First-principles data

ScAlCO (R-3m); G0W0@r2SCAN; computed G0W0+SOC direct band gap 2.85 eV; lowest direct bandgap relative to the fundamental bandgap (one-shot GW with spin-orbit interaction) 1.31 eV